- B$_2$BiO$_6$Sc (space group R$\bar{3}$, rhombohedral): r²SCAN+rVV10 volume 11.3 Å^3/atom
- Co$_6$FeMn$_5$ (space group Cmmm, orthorhombic): DFT-r2SCAN volume 11.6 Å^3/atom
- Nb5Te (space group Cmmm): DFT-r2SCAN volume 18.5 Å^3/atom
- LaMn$_2$P$_2$ (space group I4/mmm, tetragonal): DFT-r2SCAN volume 18.5 Å^3/atom